When a Ge dangling bond with mixed back-bonding (two Si, one Ge) near SiO₂-covered relaxed Si₀.₇₅Ge₀.₂₅(001) (1.4 Å into the Si0.75Ge0.25 from interface 1, total charge 0, reaction: Ge• + H2 → Ge-H + H) is calculated with LC-ωPBE (remark: one path at one site in one model; an end point may not be fully relaxed; the same calculation in HSE06 missed its lab check), the ΔE(∞), reactants and products each at infinite separation is 1.31 eV.

We ran HSE on a silicon dangling bond with three silicon back bonds near the interface of HfO₂ on SiO₂/Si(001) (0.6 Å into the Si from interface 4, the lower (001) face of Si against SiO2, total charge 0, reaction: Si• + H2 → Si-H + H) (remark: one path at one site in one model; an end point may not be fully relaxed; this method missed its lab check) and found that its ΔE(∞), reactants and products each at infinite separation is 1.23 eV.

We ran LC-ωPBE on a trivalent silicon defect bonded to three carbon atoms near the interface of SiO₂ on the polar faces of 4H-SiC (0.8 Å into the 4H-SiC from interface 1, the Si face, (0001), of 4H-SiC against SiO2, total charge 0, reaction: Si• + H2 → Si-H + H) (remark: one path at one site in one model; the same calculation in HSE06 missed its lab check) and found that its ΔE(∞), reactants and products each at infinite separation is 0.81 eV.

We ran HISS on a near-interface Ga dangling bond with three N back-bonds at Si₃N₄ on both polar faces of Al₀.₂₅Ga₀.₇₅N (0.6 Å into the Al0.25Ga0.75N from interface 1, the metal face, (0001), of Al0.25Ga0.75N against Si3N4, total charge 0, reaction: Ga• + H2 → Ga-H + H) (remark: one path at one site in one model; an end point may not be fully relaxed; not checked against measurements) and found that its ΔE(∞), reactants and products each at infinite separation is 0.95 eV.